DFT results

naquite (iron monosilicide), (001) surface plane, 6.6 Å thick | GGA-PBE (remark: doubtful) | work function 4.61 eV
ZrCu2Cd [Fm-3m], (110) surface, 6.8 Å film | GGA-PBE | work function 4.09 eV
ordered W0.5Mo0.5Si2, (010) surface slab, thickness ≈ 8 Å, indexed as {001} in the underlying tetragonal cell, Ge substituted for the outermost Si | PW91 | work function 4.39 eV
t-tellurium, (0001) surface plane, 15.9 Å thick | LAK | work function 4.37 eV [lab value: Te (A8, P3121): work function = 4.76 eV (photoelectric)]